Simulation summary

tetragonal Ba<sub>2</sub>WS<sub>5</sub> [I4mm] was studied in r2SCAN, where its volume equals 27.7 Å³/atom.
Al2Ge2O7 [P-1] was studied in r2SCAN, where its shear modulus G equals 125 GPa and its E equals 316 GPa.
monoclinic ZnAl<sub>2</sub>B<sub>2</sub>ON<sub>4</sub> [P2<sub>1</sub>] was studied in r2SCAN, where its density equals 3.63 g/cm^3 and its cohesive energy equals 5.79 eV per atom.
CuCoIn2Se5 [Cmcm] was studied in r2SCAN+rVV10, where its magnetization M equals 0.00 Bohr magnetons per atom.